Computed values

Within hybrid DFT (HSE06), Au on Si's site next to interstitial C in diamond cubic Si (space group Fd-3m) (charge 0, spin 3/2, about Cs symmetry, nucleus: Si with 4 Si at 2.32 to 2.36 Å, 3.31 Å from the atom with the most spin, mean of 2 alike) (remark: a state with opposed spins is lower; the ground state is unsure) is found to have a ∫(ρ↑ − ρ↓) dV over the atom's Voronoi cell of 0.052 electrons, an integrated s spin density inside the atomic PAW sphere of 0.007 electrons, an integrated p spin density inside the atomic PAW sphere of 0.020 electrons and a Nd↑ − Nd↓ in the atom's PAW sphere of 0.001 electrons.
B on the C site (BC) in 4H-silicon carbide (4H polytype, charge +1, spin 1, on the quasi-cubic site of C, about Cs symmetry, nucleus: C with 4 Si at 1.88 to 1.90 Å, 3.09 Å from the atom with the most spin, mean of 4 alike) was studied in r2SCAN on HSE06 geometries (remark: the ground state is unsure), where its ∫(ρ↑ − ρ↓) dV over the atom's Voronoi cell equals 0.072 electrons.
An oxygen divacancy (VO–VO) in low quartz (silica) (charge +1, spin 1/2, about C1 symmetry, nucleus: Si with 4 O at 1.58 to 1.81 Å, part of the defect, 4.85 Å from the atom with the most spin) was studied in PBEsol on HSE06 geometries (remark: this charge is never the stable one), where its ∫(ρ↑ − ρ↓) dV over the atom's Voronoi cell equals 0.001 electrons.
Ta on Hf's site in monoclinic HfO2 (space group P21/c) (charge -1, spin 1, about C1 symmetry, nucleus: Ta with 7 O at 2.10 to 2.26 Å, part of the defect and with the most spin) was studied in PBEsol on HSE06 geometries, where its ∫(ρ↑ − ρ↓) dV over the atom's Voronoi cell equals 1.049 electrons.